Calculated properties

formula; symmetry; case; method; remark; result
tetragonal Mo2Tc; P42/mmc; -; r2SCAN+rVV10; -; ΔEf 0.04 eV atom⁻¹
triclinic TlHg3Cd3SnAs3Se12; P1; (010) slab; r2SCAN+rVV10; may be polar; surface formation energy 0.52 J/m²
tetragonal KNaEuNbO5; P4/nmm; -; DFT-r2SCAN; the magnetic order is undecided; "maximum on-site magnetic moment 6.04 μ_B; saturation magnetisation μ_0M_s 0.53 T; energy of the lowest non-ferromagnetic order relative to the ferromagnetic state -4 meV per magnetic atom"
monoclinic BaSi(PO4)2; C2/m; -; DFT-r2SCAN; -; "density 3.93 g/cc; E_hull (compound itself excluded from the hull) -19 meV per atom; cohesive energy 5.85 eV atom⁻¹"
cubic CoSbSe; P213; -; DFT-r2SCAN; -; ΔEf -0.27 eV atom⁻¹
monoclinic Sr3Bi4O9; Cc; -; DFT-HSE06; -; ΔEf -1.73 eV atom⁻¹
cubic Ti4CO3; Pm-3m; (310) slab; DFT-r2SCAN; -; surface formation energy 1.53 J/m²
hexagonal ordered W0.5Mo0.5Te2; P-6m2; temperature: 900, bands: hse06, carriers: electrons, doping: 19; perturbation theory (r2SCAN); -; electronic contribution to the dielectric constant as entered in AMSET 14.9